Q: What does PBEsol on HSE06 geometries give for a defect pair of a scandium substitutional on hafnium and an interstitial hydrogen atom (Sc_Hf–H_i) in HfO2 (space group Pca21) (charge -1, spin 1/2, about C1 symmetry, nucleus: O with 1 H at 1.03 Å, 1 Sc at 2.14 Å and 2 Hf at 2.18 to 2.30 Å, 1.03 Å from the atom with the most spin) (remark: this charge is never the stable one; the electron may be partly the host's own)?
A: The ¹⁷O hyperfine coupling (Axx + Ayy + Azz)/3 is -83.1 MHz, the ¹⁷O dipolar hyperfine coupling T (A∥ = a_iso + 2T) is -13.3 MHz, the e²qQ/h for ¹⁷O is -5.46 MHz and the Voronoi spin population of the atom is 0.082 electrons.

Task: estimate the r2SCAN on HSE06 geometries result for Ca on Al's site next to a vacancy of O in α-Al2O3 (space group R-3c) (charge 0, spin 1/2, about C1 symmetry, nucleus: O with 4 Al at 1.87 to 2.04 Å, 1.95 Å from the atom with the most spin) (remark: in a test radical the isotropic part was over 25% off the all-electron value).
Answer: ¹⁷O hyperfine coupling (Axx + Ayy + Azz)/3 -22.5 MHz and ¹⁷O dipolar hyperfine coupling T (A∥ = a_iso + 2T) -4.67 MHz

Task: estimate the DD-PBE0 on HSE06 geometries result for a defect pair of a chlorine substitutional on oxygen and a lanthanum substitutional on zirconium (Cl_O–La_Zr) in monoclinic O2Zr (charge +1, spin 1/2, on the O site with 3 Zr at a mean 2.09 Å, about C1 symmetry, nucleus: O with 4 Zr at 2.17 to 2.28 Å, 2.8 Å from the atom with the most spin) (remark: this charge is never the stable one).
Answer: ¹⁷O hyperfine coupling (Axx + Ayy + Azz)/3 -4.96 MHz, ¹⁷O dipolar hyperfine coupling T (A∥ = a_iso + 2T) -4.40 MHz, e²qQ/h for ¹⁷O -0.94 MHz and Voronoi spin population of the atom 0.024 electrons